Calculated properties

According to mBEEF, tetragonal ScLa2Y (I-4m2) has a mean atomic volume of 32.5 Å^3/atom.
At the DFT-PBEsol level, orthorhombic InAl3N4 (Pmm2) shows a total (electronic + ionic) dielectric constant of 9.6.
At the DFT-PBEsol level, trigonal Ga2NAs (P3m1) (-1% biaxial strain in the (0001) plane) shows a density of states N(E) averaged over approximately E_F ± 0.2 eV of 0.141 states/eV per atom, a Drude ħω_p (rms average over x, y and z) of 2.792 eV, an ab-plane unscreened plasma frequency of 3.086 eV, a Drude plasma frequency for light polarized along c of 2.084 eV, an orientationally averaged ρλ figure of merit of 38.87 10⁻¹⁶ Ω m² and an in-plane ρλ product of 31.42 10⁻¹⁶ Ω m².
At the DFT-PBEsol level, orthorhombic Li2Ga (Cmcm) shows a lowest Γ-point phonon frequency excluding acoustic modes (imaginary reported as negative) of 70.21 cm⁻¹.
According to PET-OMAD-S (machine-learned potential), tetragonal HfSc3Ga4Sb4 (I4mm) has a mean atomic volume of 21.2 Å^3/atom.
At the PET-MAD-S 1.6 (machine-learned potential) level, orthorhombic ZrCuInAl (Pmmm) (remark: without LO-TO splitting) shows a highest Γ-point phonon frequency of 330 cm⁻¹.
At the DFT-r2SCAN level, tetragonal CsNbO3 (P4mm) shows a lowest Γ-point phonon frequency excluding acoustic modes (imaginary reported as negative) of 88.85 cm⁻¹.
According to PET-OMAD-S (machine-learned potential), monoclinic Zr4NbV3W4 (P2/m) has a G_Hill of 41.00 GPa, an aggregate Young's modulus Y (VRH) of 113.4 GPa, a highest phonon frequency at q = 0 for the cell used in the calculation of 315.9 cm⁻¹, a mixing energy relative to ZrNbW and ZrVW in the Imma structure of 2.933 meV per atom, a Poisson's ratio from the Hill-averaged bulk and shear moduli of 0.383 and a longitudinal wave velocity of the polycrystalline aggregate of 4.507 km s⁻¹.
At the LAK level, hexagonal YCo3B2 (P6/mmm) (at 20 GPa) shows a calculated band gap E_g of 0.00 eV. Experimentally, YCo3B2 (P6/mmm) at ambient pressure has a band gap of 0 eV (a metal, no gap).
At the GAM level, orthorhombic Mo2RhPt (Pmmm) shows a density of states N(E) averaged over approximately E_F ± 0.2 eV of 0.802 states/eV per atom and a ⟨v_F⟩ of 3.752 10⁵ m/s.
According to DFT-HSE06, VNbCN (P4/nmm) has a density of states N(E) averaged over approximately E_F ± 0.2 eV of 0.432 states/eV per atom.
At the DFT-HSE06 level, orthorhombic GaAsO4 (Cmmm) (on the lattice of AlAsO4) shows a calculated minimum direct energy gap of 3.563 eV.
At the DFT-PBEsol level, Ir3Ga2Al (P4/mmm) (+1.5% biaxial strain in the (001) plane) shows a mean atomic volume of 13.8 Å^3/atom.
According to DFT-HSE06, monoclinic HfZr2WN4 (P2/m) has a mean atomic volume of 11.3 Å^3/atom.
At the r2SCANh level, chalcopyrite BeSiN2 (+2% biaxial strain in the (110) plane) shows a calculated band gap E_g of 4.91 eV.
At the DFT-PBEsol level, rhombohedral Ta2NbMo3 (R-3m) (on the lattice of Hf2NbMo3) shows a resistivity ρ at 300 K of 36.6 μΩ·cm.